Computed values

Compound  Functional  net magnetic moment per magnetic atom induced by 1% strain [μ_B]  Strain-induced magnetization at 1% strain [mT]  Energy of the lowest collinear state above the unstrained magnetic structure [meV per magnetic atom]
antiperovskite HgMn₃N  LDA  0.021  11  26.7